DFT results

With r2SCAN, we obtain for wurtzite-structure Al$_{0.75}$Sc$_{0.25}$N with 12.5% cation-site occupancy by titanium and 4.17% charge-compensating metal-site vacancies (relaxed lattice parameters and positions (zero stress), one Al$_{28}$Sc$_{12}$Ti$_{6}$N$_{48}$ SQS, no configurational averaging) (remark: the same calculation in r2SCAN+rVV10 missed its lab check; functionals disagree widely) an electromechanical coupling kt² of 33.5 %.
Calculations on gaseous MoCl(PMe3) (name: chloro(trimethylphosphine)molybdenum) with ωB97M-V//ωB97X-D3(BJ) yield a ground-state spin multiplicity of 6.